First-principles data

| formula | system | method | remark | result |
|---|---|---|---|---|
| gas-phase reaction SiF3(OtBu) → SiF3 + OtBu | - | a collision-limit estimate on CCSD(T)//PBE0-D3(BJ) | not checked against measurements | log10 of an upper bound on the high-pressure rate constant in s⁻¹ at 200 °C -40.4; log10 of an upper bound on the high-pressure rate constant in s⁻¹ at 300 °C -29.9; log10 of an upper bound on the high-pressure rate constant in s⁻¹ at 400 °C -22.6 |
| SiO₂ film on (1-100)-oriented 4H-SiC | O atom (bonded to 2 Si at 1.61 to 1.62 Å with an angle of 147°; 6.0 Å into the amorphous SiO2 from the interface) in a stack | r2SCAN ΔSCF on HSE06 geometries | atoms' shifts narrowly missed their lab check; one small model of the interface | O 1s core-electron binding energy shift (ΔCEBE), with the a-SiO₂ interior average set to zero 0.04 eV |